First-principles data

r2SCAN+rVV10 gives MgZn3Te4 [R3m] an E_form of -0.64 eV atom⁻¹.
PET-OMat-S (machine-learned potential) gives CoYSi [P4/nmm, tetragonal] an E_form of -0.75 eV atom⁻¹.
DFT (LDA) gives SnCd2SiSb4 [I-4, tetragonal] (remark: doubtful: it includes the strain energy of another functional's geometry) an E_form of 0.06 eV atom⁻¹.
DFT-r2SCAN predicts that Pb2CaSrTeSe2S [Pm, monoclinic] has an E_form of -1.43 eV atom⁻¹.
optB86b-vdW gives rock-salt SnSb [Fm-3m, cubic] an E_form of -0.04 eV atom⁻¹.
optB86b-vdW predicts that Zn3Mg2S2Se3 [R3m, rhombohedral] (remark: doubtful: it includes the strain energy of another functional's geometry) has an E_form of -1.00 eV atom⁻¹.
DFT-HSE06 predicts that In2AlSe2O2 [C2/m, monoclinic] has an E_form of -1.11 eV atom⁻¹.
DFT-HSE06 gives CsRbLi4Cl6 [C2/m] an E_form of -1.99 eV atom⁻¹.
SCAN predicts that Al2Pd2VTa [P-4m2, tetragonal] has an E_form of -0.37 eV atom⁻¹.
DFT-PBEsol gives PbAg2Se2Te [Cmc2_1, orthorhombic] an E_form of -0.04 eV atom⁻¹.
optB86b-vdW predicts that GaPtSi [P4/nmm, tetragonal] has an E_form of -0.51 eV atom⁻¹.
DFT-HSE06 predicts that B2SiGe3P2 [C2] has an E_form of -0.06 eV atom⁻¹.
r2SCAN+D3(BJ) gives GaBP2 [Cm] an E_form of -0.37 eV atom⁻¹.
DFT-PBEsol gives Co5Rh4Ru [P4/mmm, tetragonal] (remark: doubtful: it relaxed to a cell whose proportions differ from the given one's by over 8%) an E_form of 0.24 eV atom⁻¹.
DFT-r2SCAN predicts that CuZnHf2 [P4/mmm, tetragonal] has an E_form of -0.14 eV atom⁻¹.
AM05 predicts that ordered HfSi0.75Ge0.25 [Pm, monoclinic] has an E_form of -0.88 eV atom⁻¹.
DFT-r2SCAN predicts that Mg3ZnS2Te2 [Pmm2] has an E_form of -1.16 eV atom⁻¹.
SevenNet-0+D3(BJ) (machine-learned potential) predicts that Tl4LiF5 [I4/m, tetragonal] has an E_form of -1.97 eV atom⁻¹.
DFT-HSE06 gives ordered Ta0.5Nb0.5W [Imm2, orthorhombic] (remark: doubtful: it includes the strain energy of another functional's geometry) an E_form of -0.08 eV atom⁻¹.
DFT-r2SCAN gives HfSi3C4 [P-4m2, tetragonal] an E_form of -0.21 eV atom⁻¹.
DFT-r2SCAN gives Lu2S2Se [Immm] an E_form of -2.28 eV atom⁻¹.
RPA@r2SCAN predicts that Sc2SiSe [P4/mmm, tetragonal] has an E_form of -1.23 eV atom⁻¹.
DFT (LDA) predicts that AlAgPdHf [F-43m, cubic] has an E_form of -0.53 eV atom⁻¹.
DFT (LDA) gives NbW3 [Pmm2, orthorhombic] (remark: doubtful: it includes the strain energy of another functional's geometry) an E_form of 0.15 eV atom⁻¹.
DFT-HSE06 predicts that HgZnLaMg2 [Cmcm, orthorhombic] has an E_form of -0.35 eV atom⁻¹.
SevenNet-l3i5 (machine-learned potential) gives K2PdS3 [C2/m] an E_form of -0.55 eV atom⁻¹.
r2SCAN+D3(BJ)-ATM predicts that LaLuV2O8 [I-4m2] has an E_form of -3.25 eV atom⁻¹.
DFT-HSE06 predicts that MgCa2H6 [P-3m1, trigonal] has an E_form of -0.44 eV atom⁻¹.
DFT-HSE06 predicts that GaAlPt5 [P4/mmm, tetragonal] has an E_form of -0.68 eV atom⁻¹.
DFT-r2SCAN gives ZnRuZrSc [F-43m, cubic] an E_form of -0.49 eV atom⁻¹.
r2SCAN+D3(BJ)-ATM gives Ac2SrS2H4 [I4/mmm, tetragonal] an E_form of -1.47 eV atom⁻¹.
vdW-DF2 gives RuWTaTi [P4mm, tetragonal] an E_form of -0.35 eV atom⁻¹.